compound, space group, system, functional, remark, result, measured
Bi2Ge3O9, "P6_3/m, no. 176", "point defect As_Bi, substituted fraction x = 1/4", r2SCAN+D3(BJ), doubtful, c-axis length 9.754 Å, -
Cu2MoBr6, R-3, -, DFT (LDA), -, density of states N(E) averaged over approximately EF ± 0.2 eV 0.490 states/eV per atom; spin polarization near the Fermi level 99.47 %; largest atomic spin magnetic moment 1.648 μ_B, -
(0001)-oriented Co3Ni surface, "P6_3/mmc, no. 194", film 7.9 angstroms in thickness, DFT-HSE06, -, calculated band gap 0.0 eV, -
(100)-oriented Mn2Fe5Al surface, "I4/mmm, no. 139", film 5.8 angstroms in thickness, DFT-r2SCAN, -, density of states N(E) averaged over approximately EF ± 0.2 eV 0.709 states/eV per atom; spin polarization near the Fermi level -47.87 %; largest atomic spin magnetic moment 3.843 μ_B, -
La2ScRh4Ge3, C222, "Bi substituting for Ge (8-fold site), 1 in 9", r2SCAN+D3(BJ), -, density of states N(E) averaged over approximately EF ± 0.4 eV 0.550 states/eV per atom, -
(10-10)-oriented SrAu6Si surface, "R-3m, no. 166", film 5.8 angstroms in thickness, r2SCAN+rVV10, -, E_vac − EF 4.4 eV, -
CaGe2O5, "P-1, no. 2", "point defect Mo_Ge (site 2 of 3), substituted fraction x = 1/12", DFT-r2SCAN, -, substitution energy -0.4 eV, -
SnFBr, P21/m, "sheet, 2 layers", TPSS, "doubtful: the cells may differ in a second way, such as a distortion that only some of them made, so their differences needn't come from the stated change", VBM depth below vacuum 5.5 eV, -
reidite (zirconium silicate), -, "point defect Mg_Zr, substituted fraction x = 1/8", DSH, -, calculated width of the largest electronic gap close to EF 5.385 eV; calculated HOMO-LUMO gap 0.224 eV; cell spin magnetic moment 2 μ_B; largest atomic spin magnetic moment 0.321 μ_B, undoped ZrSiO4 (amorphous): band gap 6.0 eV
G-phase Ti6Ni7Al16, -, "point defect Co_Ni (site 1 of 2), substituted fraction x = 1/7", DFT (LDA), -, density of states N(E) averaged over approximately EF ± 0.4 eV 0.434 states/eV per atom, -
Co2Pt2Ni3, "Cm, no. 8", -, DFT-PBEsol, -, density of states N(E) averaged over approximately EF ± 0.4 eV 1.294 states/eV per atom; spin polarization near the Fermi level -61.09 %; largest atomic spin magnetic moment 1.777 μ_B, -
Ba3Cu6SiGe2, "C2/m, no. 12", -, SevenNet-l3i5 (machine-learned potential), -, formation energy -0.3 eV per atom, -
Ag2Cu7, Immm, "(110) surface, 8.4 Å film", DFT-r2SCAN, -, average nearest-neighbor distance ⟨dNN⟩ 2.499 Å; distance between the top and bottom atomic planes of the slab 6.561 Å; shortest nearest-neighbor distance 2.443 Å, -
Sr2SnO4 (strontium orthostannate), "P4_2/ncm, no. 138", "point defect Rh_Sr, substituted fraction x = 1/8", r2SCAN+D3(BJ)-ATM, "doubtful: differences from other cells or methods may come from unequal k-meshes, smearings or other settings", largest atomic spin magnetic moment 0.667 μ_B, -
Sr3SeTe2, "Immm, no. 71", -, DFT-HSE06, -, formation energy -2.0 eV per atom, -
FeCuO3, R-3, -, MS-PBEl, not the ground state; doubtful: it includes the strain energy of another functional's geometry, formation energy -0.9 eV per atom, -
HfSHBr, "R3m, no. 160", "2D sheet, 1 ML", HSE06+D3, -, calculated band gap 3.3 eV, -
Cd3HgSe2Te2, "Cmm2, no. 35", "point defect As_Te, substituted fraction x = 1/8", DFT-r2SCAN, -, cell parameter a 8.901 Å; cell parameter along the b axis 8.901 Å; c-axis length 6.374 Å; average distance from the impurity site to the 4 nearest atoms 2.586 Å; volumetric strain based on volume per atom -1.547 %, -
RuCo2NiAl4, "P4/mmm, no. 123", -, DFT-r2SCAN, -, cell parameter a 5.741 Å; c-axis length 2.905 Å, -
Ni5AuCo2, I4/mmm, -, DFT-r2SCAN, -, density of states N(E) averaged over approximately EF ± 0.4 eV 1.031 states/eV per atom; spin polarization near the Fermi level -70.58 %; largest atomic spin magnetic moment 2.047 μ_B, -
Li4IrO4, "I4/m, no. 87", -, DFT-HSE06, not the ground state; doubtful: two programs disagree under PBEsol, calculated band gap 2.0 eV, -
VMo2CrN4, "P-6m2, no. 187", -, DFT (LDA), doubtful: it includes the strain energy of another functional's geometry, formation energy -1.1 eV per atom, -
Sc5TiAs6, "C2/m, no. 12", "point defect As_i^×, 36-atom supercell", DFT-r2SCAN, doubtful: the result may have an error that comes from the set-up or the analysis, maximum change in position of a host atom 2.270 Å, -
Rb2ReBr6, "Fm-3m, no. 225", -, DFT-PBEsol, not the ground state, formation energy -1.1 eV per atom, -